First-principles data

With r²SCAN+rVV10, we obtain for a free-standing ZrO2 slab (parent phase: polar orthorhombic Pca21, orientation: (111), cation layers: 6) (P ∥ c, 1 OH⁻ (positive face) and 1 H⁺ (negative face) per 46 Å² cell, with 2 Gd in place of Zr and 1 missing O, dopants in the −P face's outermost cation layer) (remark: this method missed its lab check; includes a lasting rearrangement of the host; the doped film is only metastable with the dopants in the middle) a dopant segregation energy relative to the middle of the slab (negative = favorable) of -0.667 eV per Gd.